Computed values

Compound, Space group, Case, Theory, Remark, Defect formation energy [eV]
AlPb2TaO6, Pmm2, "neutral O vacancy (V_O) (site 4 of 5), 40-atom cell, from the pure elements", MACE-MPA-0+D3(BJ) (machine-learned potential), -, 5.47
TiNbAl6, C2/m, "neutral Al vacancy (next to 8 Al, 1 Nb and 3 Ti), 24-atom cell, from the pure elements", DFT (PBE), doubtful: it includes the strain energy of another functional's geometry, 2.64
Y6InAlN8, C2/m, "neutral Li interstitial (Li_i), 32-atom cell, from the pure elements", DFT (r2SCAN), doubtful: it includes the strain energy of another functional's geometry, 2.99
GeSb2Se4, -, "neutral Sb vacancy (V_Sb) (site 1 of 2) in a sheet, 28-atom cell, from the pure elements", PET-OMat-S (machine-learned potential), doubtful: it includes the strain energy of another functional's geometry, 0.58
ZrTa5C6, P-3m1, "neutral Ta vacancy (V_Ta) (site 1 of 3), 48-atom cell, from the pure elements", DFT (PBEsol), -, 5.94
GeSi5N8, R-3m, "neutral N interstitial (N_i), 28-atom cell, from the pure elements", DFT (PBE), doubtful: it includes the strain energy of another functional's geometry, 5.78
cubic indium arsenide, F-43m, "neutral In interstitial (In_i), 32-atom cell, As-rich", optB88-vdW, doubtful: it includes the strain energy of another functional's geometry, 3.94
Ta2Se3S, P3m1, "neutral antisite S on the Se sublattice (S_Se) (site 3 of 3), 24-atom cell, from the pure elements", PBE+D3(BJ), -, -0.55
Ge4STe3, Pm, "neutral Ge vacancy (V_Ge) (next to 1 S and 5 Te), 32-atom cell, from the pure elements", DFT (PBEsol), -, 0.45
In4PAsSb2, P3m1, "neutral Sb-on-P antisite, under -0.75% of biaxial strain in the (0001) plane (on the ordered crystal's own axes), 32-atom cell, from the pure elements", r²SCAN+rVV10, doubtful: it includes the strain energy of another functional's geometry, 0.26
zinc-blende aluminum antimonide, -, "neutral Al vacancy (V_Al), 54-atom cell, Sb-rich", PBE+D4, doubtful: it includes the strain energy of another functional's geometry, 2.21
alpha-tungsten, -, "neutral C interstitial (C_i), 32-atom cell, from the pure elements", DFT (PBE), -, 1.99
LaZnSbO, P4/nmm, "neutral Sb vacancy, 32-atom cell, from the pure elements", PET-OMAD-S+D3(BJ) (machine-learned potential), -, 1.26
GaAlN2, Pm, "neutral N vacancy (V_N) (site 3 of 8), 32-atom cell, from the pure elements", MACE-MPA-0+D3(BJ) (machine-learned potential), -, 3.56
Cd3Hg2S4Se, Cm, "neutral antisite Se on the S sublattice (Se_S) (site 3 of 4), 30-atom cell, from the pure elements", PBE+D4, doubtful: it includes the strain energy of another functional's geometry, 0.18
NbWSe3Te, P3m1, "neutral W vacancy (V_W), 24-atom cell, from the pure elements", rev-vdW-DF2, doubtful: it includes the strain energy of another functional's geometry, 4.17
In3Al3P5As, P3m1, "neutral antisite In on the Al sublattice (In_Al) (site 3 of 3), 36-atom cell, from the pure elements", DFT (PBEsol), -, 0.54
Cd6S5Te, P3m1, "neutral Cd vacancy (site 3 of 6), 36-atom cell, from the pure elements", MACE-MPA-0+D3(BJ) (machine-learned potential), -, 3.03
Hf3Zr3CN5, Cm, "neutral Hf vacancy (site 1 of 3), 36-atom cell, from the pure elements", MACE-MPA-0 (machine-learned potential), -, 4.32
ZrSnSe4, -, "neutral Se-on-Sn antisite in a sheet, 36-atom cell, from the pure elements", DFT (r2SCAN), doubtful, 1.79
Al8Te4SeS3, -, "neutral Se-on-Te antisite (site 1 of 2) in a sheet, 32-atom cell, from the pure elements", DFT (r2SCAN), -, -1.02
Ti2SiGe, Pmmm, "neutral H interstitial (H_i), 32-atom cell, from the pure elements", DFT (PBE), -, 0.82
TaSiC2, P6_3mc, "neutral C vacancy (V_C) (3-fold site), 32-atom cell, from the pure elements", DFT (PBE), doubtful: it includes the strain energy of another functional's geometry, 1.54
Mo3WS8, Imm2, "neutral S vacancy (site 2 of 4), 24-atom cell, from the pure elements", optB88-vdW, doubtful: it includes the strain energy of another functional's geometry, 3.19